Relaxed structures from a DFT study of the etch step CH3F(g) → CH3 (on 3 Ta) + F (on 3 Ta) (CH3F breaking its C-F bond) on bare Ta(110)

They can include metastable forms and reference structures, such as a clean host or a free molecule. Learned potentials proposed many of the starting structures, and made any amorphous part.

A slab (CFH3Ta64), relaxed in r2SCAN+rVV10 with the first 32 atoms held:
69
Lattice="11.4097 0 0 -3.8032 10.7572 0 0 0 25" pbc="T T F"
Ta 0.951 1.345 6
Ta 3.803 1.345 6
Ta 6.656 1.345 6
Ta 9.508 1.345 6
Ta 0 4.034 6
Ta 2.852 4.034 6
Ta 5.705 4.034 6
Ta 8.557 4.034 6
Ta -0.951 6.723 6
Ta 1.902 6.723 6
Ta 4.754 6.723 6
Ta 7.606 6.723 6
Ta -1.902 9.412 6
Ta 0.951 9.412 6
Ta 3.803 9.412 6
Ta 6.656 9.412 6
Ta 0 0 8.329
Ta 2.852 0 8.329
Ta 5.705 0 8.329
Ta 8.557 0 8.329
Ta -0.951 2.689 8.329
Ta 1.902 2.689 8.329
Ta 4.754 2.689 8.329
Ta 7.606 2.689 8.329
Ta -1.902 5.379 8.329
Ta 0.951 5.379 8.329
Ta 3.803 5.379 8.329
Ta 6.656 5.379 8.329
Ta -2.852 8.068 8.329
Ta 0 8.068 8.329
Ta 2.852 8.068 8.329
Ta 5.705 8.068 8.329
Ta 0.951 1.344 10.648
Ta 6.657 1.346 10.644
Ta 9.508 1.345 10.643
Ta 0 4.034 10.644
Ta 2.851 4.033 10.647
Ta 8.557 4.034 10.648
Ta -0.95 6.722 10.647
Ta 0.956 9.407 10.65
Ta 6.658 9.414 10.645
Ta 3.807 1.34 10.651
Ta 5.7 4.04 10.651
Ta 1.907 6.731 10.664
Ta 4.748 6.727 10.652
Ta 7.601 6.725 10.651
Ta -1.895 9.41 10.652
Ta 3.798 9.405 10.66
Ta 0.001 0.001 12.891
Ta 2.841 0.01 12.892
Ta 5.7 0.009 12.866
Ta 1.901 2.685 12.89
Ta 4.755 2.69 12.889
Ta 7.609 2.691 12.89
Ta 10.458 2.689 12.88
Ta 0.953 5.381 12.862
Ta 3.811 5.366 12.874
Ta 6.669 5.367 12.892
Ta 9.506 5.377 12.889
Ta -2.852 8.068 12.889
Ta -0.01 8.072 12.874
Ta 5.718 8.069 12.87
Ta 4.747 10.752 12.861
Ta 2.856 8.077 13.047
F 2.826 7.988 15.355
H 4.044 9.415 16.15
H 2.279 9.765 16.184
C 3.051 9.013 16.334
H 2.969 8.518 17.297
